Calculated properties

1. B₁₂C₂Mg (C2/c), temperature: 300: Boltzmann equation in PET-MAD, on a structure that the potential relaxed and DFT didn't share of the lattice thermal conductivity that is tunnelling between modes at 300 K by the Boltzmann equation in a learned potential 2.05 %, share of the heat-carrying phonons' scattering that is by four-phonon collisions at 300 K by the Boltzmann equation in a learned potential 2.0 %, free path beyond which half of the heat is carried at 300 K by the Boltzmann equation in a learned potential 128.1 nm, lattice thermal conductivity along a at 300 K by the Boltzmann equation in a learned potential 41.65 W/(m K), lattice thermal conductivity along b at 300 K by the Boltzmann equation in a learned potential 33.75 W/(m K), lattice thermal conductivity along c at 300 K by the Boltzmann equation in a learned potential 40.35 W/(m K)
2. CF₈O₁₀V₈ (P-1), temperature: 300: Boltzmann equation in PET-OMat, on a structure that the potential relaxed and DFT didn't share of the lattice thermal conductivity that is tunnelling between modes at 300 K by the Boltzmann equation in a learned potential 12.82 %, share of the heat-carrying phonons' scattering that is by four-phonon collisions at 300 K by the Boltzmann equation in a learned potential 10.0 %, free path beyond which half of the heat is carried at 300 K by the Boltzmann equation in a learned potential 14.7 nm, lattice thermal conductivity along a at 300 K by the Boltzmann equation in a learned potential 4.30 W/(m K), lattice thermal conductivity along b at 300 K by the Boltzmann equation in a learned potential 4.15 W/(m K), lattice thermal conductivity along c at 300 K by the Boltzmann equation in a learned potential 12.55 W/(m K)
3. GaGe2Si4As (Pmm2), temperature: 300: Boltzmann equation in PET-MAD, on a structure that the potential relaxed and DFT didn't share of the lattice thermal conductivity that is tunnelling between modes at 300 K by the Boltzmann equation in a learned potential 0.13 %, share of the heat-carrying phonons' scattering that is by four-phonon collisions at 300 K by the Boltzmann equation in a learned potential 8.3 %, free path beyond which half of the heat is carried at 300 K by the Boltzmann equation in a learned potential 390.3 nm, lattice thermal conductivity along a at 300 K by the Boltzmann equation in a learned potential 57.14 W/(m K), lattice thermal conductivity along b at 300 K by the Boltzmann equation in a learned potential 55.39 W/(m K), lattice thermal conductivity along c at 300 K by the Boltzmann equation in a learned potential 37.17 W/(m K)
4. Ba₂BrPrSb₂ (P-3m1), temperature: 300: Boltzmann equation in PET-OMat, on a structure that the potential relaxed and DFT didn't share of the lattice thermal conductivity that is tunnelling between modes at 300 K by the Boltzmann equation in a learned potential 9.83 %, share of the heat-carrying phonons' scattering that is by four-phonon collisions at 300 K by the Boltzmann equation in a learned potential 21.1 %, free path beyond which half of the heat is carried at 300 K by the Boltzmann equation in a learned potential 11.2 nm, lattice thermal conductivity along a at 300 K by the Boltzmann equation in a learned potential 1.42 W/(m K), lattice thermal conductivity along b at 300 K by the Boltzmann equation in a learned potential 1.42 W/(m K), lattice thermal conductivity along c at 300 K by the Boltzmann equation in a learned potential 0.60 W/(m K)
5. NiO₄PtZn (Imma), temperature: 300, grain: 50: Boltzmann equation in PET-OMat, on a structure that the potential relaxed and DFT didn't share of the lattice thermal conductivity that is tunnelling between modes at 300 K by the Boltzmann equation in a learned potential 0.75 %, share of the heat-carrying phonons' scattering that is by four-phonon collisions at 300 K by the Boltzmann equation in a learned potential 6.9 %, free path beyond which half of the heat is carried at 300 K by the Boltzmann equation in a learned potential 161.9 nm, lattice thermal conductivity along a at 300 K by the Boltzmann equation in a learned potential 39.03 W/(m K), lattice thermal conductivity along b at 300 K by the Boltzmann equation in a learned potential 20.40 W/(m K), lattice thermal conductivity along c at 300 K by the Boltzmann equation in a learned potential 25.83 W/(m K)
6. BeNaP (P-6m2), temperature: 300: Boltzmann equation in PET-MAD, on a structure that the potential relaxed and DFT didn't share of the lattice thermal conductivity that is tunnelling between modes at 300 K by the Boltzmann equation in a learned potential 0.00 %, share of the heat-carrying phonons' scattering that is by four-phonon collisions at 300 K by the Boltzmann equation in a learned potential 24.0 %, free path beyond which half of the heat is carried at 300 K by the Boltzmann equation in a learned potential 26.1 nm, lattice thermal conductivity along a at 300 K by the Boltzmann equation in a learned potential 24.09 W/(m K), lattice thermal conductivity along b at 300 K by the Boltzmann equation in a learned potential 24.09 W/(m K), lattice thermal conductivity along c at 300 K by the Boltzmann equation in a learned potential 6.40 W/(m K)
7. Ni₂O₇Tl₂ (Fd-3m), temperature: 300: Boltzmann equation in PET-MAD, on a structure that the potential relaxed and DFT didn't share of the lattice thermal conductivity that is tunnelling between modes at 300 K by the Boltzmann equation in a learned potential 7.31 %, share of the heat-carrying phonons' scattering that is by four-phonon collisions at 300 K by the Boltzmann equation in a learned potential 7.4 %, free path beyond which half of the heat is carried at 300 K by the Boltzmann equation in a learned potential 59.4 nm, lattice thermal conductivity along a at 300 K by the Boltzmann equation in a learned potential 8.28 W/(m K), lattice thermal conductivity along b at 300 K by the Boltzmann equation in a learned potential 8.28 W/(m K), lattice thermal conductivity along c at 300 K by the Boltzmann equation in a learned potential 8.28 W/(m K)
8. Al₂MgN₄Si (Pmn2₁), temperature: 300: Boltzmann equation in PET-MAD, on a structure that the potential relaxed and DFT didn't share of the lattice thermal conductivity that is tunnelling between modes at 300 K by the Boltzmann equation in a learned potential 0.30 %, share of the heat-carrying phonons' scattering that is by four-phonon collisions at 300 K by the Boltzmann equation in a learned potential 1.9 %, free path beyond which half of the heat is carried at 300 K by the Boltzmann equation in a learned potential 223.3 nm, lattice thermal conductivity along a at 300 K by the Boltzmann equation in a learned potential 88.43 W/(m K), lattice thermal conductivity along b at 300 K by the Boltzmann equation in a learned potential 95.20 W/(m K), lattice thermal conductivity along c at 300 K by the Boltzmann equation in a learned potential 94.69 W/(m K)
9. As₃IrRu₃Sb₆Te₃ (R3), temperature: 300, grain: 50: Boltzmann equation in PET-MAD, on a structure that the potential relaxed and DFT didn't share of the lattice thermal conductivity that is tunnelling between modes at 300 K by the Boltzmann equation in a learned potential 1.00 %, share of the heat-carrying phonons' scattering that is by four-phonon collisions at 300 K by the Boltzmann equation in a learned potential 2.5 %, free path beyond which half of the heat is carried at 300 K by the Boltzmann equation in a learned potential 169.1 nm, lattice thermal conductivity along a at 300 K by the Boltzmann equation in a learned potential 9.59 W/(m K), lattice thermal conductivity along b at 300 K by the Boltzmann equation in a learned potential 9.59 W/(m K), lattice thermal conductivity along c at 300 K by the Boltzmann equation in a learned potential 10.26 W/(m K)
10. GeNiO₃ (Pnma), temperature: 300: Boltzmann equation in PET-OMat, on a structure that the potential relaxed and DFT didn't share of the lattice thermal conductivity that is tunnelling between modes at 300 K by the Boltzmann equation in a learned potential 2.02 %, share of the heat-carrying phonons' scattering that is by four-phonon collisions at 300 K by the Boltzmann equation in a learned potential 4.6 %, free path beyond which half of the heat is carried at 300 K by the Boltzmann equation in a learned potential 49.5 nm, lattice thermal conductivity along a at 300 K by the Boltzmann equation in a learned potential 14.11 W/(m K), lattice thermal conductivity along b at 300 K by the Boltzmann equation in a learned potential 25.68 W/(m K), lattice thermal conductivity along c at 300 K by the Boltzmann equation in a learned potential 8.08 W/(m K)
11. Na₂NbO₄Ta (P-6m2), temperature: 300: Boltzmann equation in PET-MAD, on a structure that the potential relaxed and DFT didn't share of the lattice thermal conductivity that is tunnelling between modes at 300 K by the Boltzmann equation in a learned potential 0.43 %, share of the heat-carrying phonons' scattering that is by four-phonon collisions at 300 K by the Boltzmann equation in a learned potential 6.9 %, free path beyond which half of the heat is carried at 300 K by the Boltzmann equation in a learned potential 56.9 nm, lattice thermal conductivity along a at 300 K by the Boltzmann equation in a learned potential 45.20 W/(m K), lattice thermal conductivity along b at 300 K by the Boltzmann equation in a learned potential 45.20 W/(m K), lattice thermal conductivity along c at 300 K by the Boltzmann equation in a learned potential 5.90 W/(m K)
12. ZnSnN₂ (zinc tin nitride) (Pmc2₁), temperature: 300: Boltzmann equation in PET-MAD, on a structure that the potential relaxed and DFT didn't share of the lattice thermal conductivity that is tunnelling between modes at 300 K by the Boltzmann equation in a learned potential 0.16 %, share of the heat-carrying phonons' scattering that is by four-phonon collisions at 300 K by the Boltzmann equation in a learned potential 5.5 %, free path beyond which half of the heat is carried at 300 K by the Boltzmann equation in a learned potential 271.7 nm, lattice thermal conductivity along a at 300 K by the Boltzmann equation in a learned potential 61.52 W/(m K), lattice thermal conductivity along b at 300 K by the Boltzmann equation in a learned potential 48.87 W/(m K), lattice thermal conductivity along c at 300 K by the Boltzmann equation in a learned potential 55.19 W/(m K)
13. CuGaInPSe₂ (Imm2), temperature: 300: Boltzmann equation in PET-MAD, on a structure that the potential relaxed and DFT didn't share of the lattice thermal conductivity that is tunnelling between modes at 300 K by the Boltzmann equation in a learned potential 1.01 %, share of the heat-carrying phonons' scattering that is by four-phonon collisions at 300 K by the Boltzmann equation in a learned potential 16.2 %, free path beyond which half of the heat is carried at 300 K by the Boltzmann equation in a learned potential 165.7 nm, lattice thermal conductivity along a at 300 K by the Boltzmann equation in a learned potential 8.81 W/(m K), lattice thermal conductivity along b at 300 K by the Boltzmann equation in a learned potential 8.79 W/(m K), lattice thermal conductivity along c at 300 K by the Boltzmann equation in a learned potential 5.92 W/(m K)
14. NiO₅Pd₄ (P-1), temperature: 300: Boltzmann equation in PET-OMat, on a structure that the potential relaxed and DFT didn't share of the lattice thermal conductivity that is tunnelling between modes at 300 K by the Boltzmann equation in a learned potential 0.97 %, share of the heat-carrying phonons' scattering that is by four-phonon collisions at 300 K by the Boltzmann equation in a learned potential 10.6 %, free path beyond which half of the heat is carried at 300 K by the Boltzmann equation in a learned potential 152.8 nm, lattice thermal conductivity along a at 300 K by the Boltzmann equation in a learned potential 39.10 W/(m K), lattice thermal conductivity along b at 300 K by the Boltzmann equation in a learned potential 36.47 W/(m K), lattice thermal conductivity along c at 300 K by the Boltzmann equation in a learned potential 42.99 W/(m K)
15. AsInSiSn (R3m), temperature: 300: Boltzmann equation in PET-MAD, on a structure that the potential relaxed and DFT didn't share of the lattice thermal conductivity that is tunnelling between modes at 300 K by the Boltzmann equation in a learned potential 0.37 %, share of the heat-carrying phonons' scattering that is by four-phonon collisions at 300 K by the Boltzmann equation in a learned potential 18.7 %, free path beyond which half of the heat is carried at 300 K by the Boltzmann equation in a learned potential 713.4 nm, lattice thermal conductivity along a at 300 K by the Boltzmann equation in a learned potential 29.12 W/(m K), lattice thermal conductivity along b at 300 K by the Boltzmann equation in a learned potential 29.12 W/(m K), lattice thermal conductivity along c at 300 K by the Boltzmann equation in a learned potential 26.65 W/(m K)
16. NiAl2O4 (P4122), temperature: 300: Boltzmann equation in PET-OMat, on a structure that the potential relaxed and DFT didn't share of the lattice thermal conductivity that is tunnelling between modes at 300 K by the Boltzmann equation in a learned potential 2.00 %, share of the heat-carrying phonons' scattering that is by four-phonon collisions at 300 K by the Boltzmann equation in a learned potential 2.0 %, free path beyond which half of the heat is carried at 300 K by the Boltzmann equation in a learned potential 158.3 nm, lattice thermal conductivity along a at 300 K by the Boltzmann equation in a learned potential 27.37 W/(m K), lattice thermal conductivity along b at 300 K by the Boltzmann equation in a learned potential 27.37 W/(m K), lattice thermal conductivity along c at 300 K by the Boltzmann equation in a learned potential 30.50 W/(m K)